Computed values

1. ilmenite-type NaNbO3: r2SCAN net magnetic moment 0.00 μB per atom
2. NiMnIn2O6 (P21/c): r²SCAN+U density 7.00 g/cm³, energy above competing phases 43 meV/atom
3. Fe2NiO6Pd (R3, rhombohedral): r²SCAN+U largest atomic moment 3.91 μB, magnetisation 0.91 T, lead of parallel spins over the best other order -77 meV per magnetic atom
4. B2Be (Cmcm, orthorhombic): r2SCAN logarithmic mean energy of the phonons that couple in r2SCAN 74.1 meV, product of λ and the phonons' mean square energy in r2SCAN 1659 meV²
5. CN2OY4 (R-3m, rhombohedral): PBEsol formation energy -1.79 eV per atom
6. B6ScTi2 (P6/mmm, hexagonal), (30-32) slab: r2SCAN surface energy 3.25 J/m²
7. OV (C2/m, monoclinic): r²SCAN+U formation energy -2.00 eV per atom [experiment: OV (face-centred cubic, Fm-3m): formation enthalpy -431.8 kJ/mol (298 K)]
8. BCY2 (C2/m, monoclinic), spin-orbit: if heavy: anisotropic Eliashberg theory in r²SCAN superconducting temperature by anisotropic Eliashberg theory in r2SCAN, with any correction for spin-orbit coupling 0.3 K
9. MgNiO6Pr2 (P31c, trigonal): r2SCAN density 6.54 g/cm³, energy above competing phases 53 meV/atom
10. PrRuO4 (P21/c): r²SCAN+U (remark: without LO-TO splitting) highest zone-center phonon frequency 768 cm⁻¹
11. Ba3O10Ru2 (P-1, triclinic): Boltzmann equation in r²SCAN (remark: without scattering by spins) ratio of the best direction's lattice thermal conductivity to the worst's at 300 K by the Boltzmann equation in r2SCAN 1.35, lattice thermal conductivity in its worst direction at 300 K by the Boltzmann equation in r2SCAN 1.12 W/(m K), mean lattice thermal conductivity at 300 K by the Boltzmann equation in r2SCAN 1.37 W/(m K)
12. OF2 (Aea2), (100) surface: r2SCAN surface energy 0.03 J/m²
13. Ir2Si3Ta3 (Cmcm, orthorhombic): a learned potential, quasi-harmonic to first order, on a structure that the potential relaxed and DFT didn't thermal expansion along c at 300 K by a learned potential 7.6 10⁻⁶/K
14. CsNdO2 (P63/mmc): r²SCAN+rVV10 bulk modulus 80 GPa
15. HfW2O8 (P2): r2SCAN net magnetic moment 0.00 μB per atom
16. In2P12Zn15 (F222, orthorhombic): r2SCAN electronic permittivity by r2SCAN 11.65